Calculated properties

r²SCAN run on InAl3AsBi3 [Amm2] finished: softest optical mode frequency at q = 0 (negative if unstable) = 36.93 cm⁻¹